When the reaction CH2OH* → CH2* + OH* on Rh(111) is calculated with rev-vdW-DF2, the breaking C-O bond distance at the TS is 2.08 angstrom, the abs(ν_imag) at the TS, rigid slab is 290 cm⁻¹, the total net Bader charge of the adsorbed species in the TS geometry is -0.34 e and the ZPE correction to E_a,fwd is -0.11 eV.
We ran rev-vdW-DF2 on the reaction cyclo[C(CH2CH3)(O)CHCHCHCHCH]* → PhEt* + O* on Mo(110) (PhEt: ethylbenzene) and found that its breaking C-O bond distance at the TS is 1.72 angstrom, its abs(ν_imag) at the TS, rigid slab is 304 cm⁻¹, its total net Bader charge of the adsorbed species in the TS geometry is -1.80 e and its ZPE correction to E_a,fwd is -0.04 eV.
When CHOH(a) → CH(a) + OH(a) on the ruthenium (0001) surface is calculated with rev-vdW-DF2, the breaking C-O bond distance at the TS is 1.99 angstrom, the abs(ν_imag) at the TS, rigid slab is 366 cm⁻¹, the total net Bader charge of the adsorbed species in the TS geometry is -0.64 e and the ZPE correction to E_a,fwd is -0.07 eV.
When the reaction acac* → CH3CCHC(CH3)O* + O* on Al/Ni-terminated NiAl(110) (acac: acetylacetonate) is calculated with rev-vdW-DF2, the breaking C-O bond distance at the TS is 2.04 angstrom, the abs(ν_imag) at the TS, rigid slab is 286 cm⁻¹, the total net Bader charge of the adsorbed species in the TS geometry is -2.27 e and the ZPE correction to E_a,fwd is -0.08 eV.
We ran rev-vdW-DF2 on the surface reaction CH3O_ads → CH3_ads + O_ads on NiSi(111), Ni/Si termination and found that its breaking C-O bond distance at the TS is 2.21 angstrom, its abs(ν_imag) at the TS, rigid slab is 296 cm⁻¹, its total net Bader charge of the adsorbed species in the TS geometry is -1.34 e and its ZPE correction to E_a,fwd is -0.14 eV.
We ran rev-vdW-DF2 on CO2(a) → CO(a) + O(a) on the Si-terminated (112) face of the tetragonal polymorph of WSi2 and found that its breaking C-O bond distance at the TS is 2.09 angstrom, its abs(ν_imag) at the TS, rigid slab is 246 cm⁻¹, its total net Bader charge of the adsorbed species in the TS geometry is -1.59 e and its ZPE correction to E_a,fwd is -0.05 eV.
We ran rev-vdW-DF2 on the reaction CHOH* → CH* + OH* on Mo/N-terminated β-Mo2N(001) (remark: the saddle has no imaginary mode on a rigid slab) and found that its breaking C-O bond distance at the TS is 1.57 angstrom, its total net Bader charge of the adsorbed species in the TS geometry is -0.83 e and its ZPE correction to E_a,fwd is -0.05 eV.
We ran rev-vdW-DF2 on the reaction CHC(O)CF(O)O* → CHC(O)CFO* + O* on Cu(111) and found that its breaking C-O bond distance at the TS is 1.86 angstrom, its abs(ν_imag) at the TS, rigid slab is 268 cm⁻¹, its total net Bader charge of the adsorbed species in the TS geometry is -1.66 e and its ZPE correction to E_a,fwd is -0.03 eV.